First-principles data

electron-induced heterolysis Sn(NH2)3 → Sn(NH2)2⁺ + NH2⁻ in the gas phase; PBE0-D3(BJ)//ωB97X-D3(BJ) (remark: not checked against measurements); thermodynamic threshold energy at 0 K: 9.08 eV
gas-phase electron-impact dissociative ionization Al(NH3) + e⁻ → Al⁺ + NH3 + 2e⁻; r2SCAN-D4//ωB97X-D3(BJ) (remark: not checked against measurements; a structure keeps a stray imaginary mode); thermodynamic threshold energy at 0 K: 6.72 eV
the gas-phase dissociative ionization e⁻ + MoCl(NCMe) → MoCl⁺ + MeCN + 2 e⁻, NCMe: acetonitrile; r2SCAN-D4//ωB97X-D3(BJ) (remark: not checked against measurements; a ground state's spin is unsure); thermodynamic threshold energy at 0 K: 9.84 eV
reaction MoO2ClI(g) + e⁻ → MoO2I⁻(g) + Cl(g); ωB97M-V//ωB97X-D3(BJ) (remark: not checked against measurements); thermodynamic threshold energy at 0 K: 1.30 eV
reaction NbBr2(g) + e⁻ → NbBr⁺(g) + Br⁻(g) + e⁻; ωB97M-V//ωB97X-D3(BJ) (remark: not checked against measurements); thermodynamic threshold energy at 0 K: 8.12 eV
gas-phase dissociative electron attachment e⁻ + ZnMe(NSi2H6) → Zn(NSi2H6)⁻ + CH3; CCSD(T)//ωB97X-D3(BJ) (remark: not checked against measurements); thermodynamic threshold energy at 0 K: 1.23 eV
gas-phase dissociative ionization e⁻ + InMeBr2 → InBr2⁺ + CH3 + 2 e⁻; PBE0-D3(BJ)//ωB97X-D3(BJ) (remark: not checked against measurements); thermodynamic threshold energy at 0 K: 10.33 eV
gas-phase dissociative electron attachment e⁻ + MoO2Cl2(NHMe2) → MoOCl2(NHMe2)⁻ + O; PBE0-D3(BJ)//ωB97X-D3(BJ) (remark: not checked against measurements); thermodynamic threshold energy at 0 K: 4.44 eV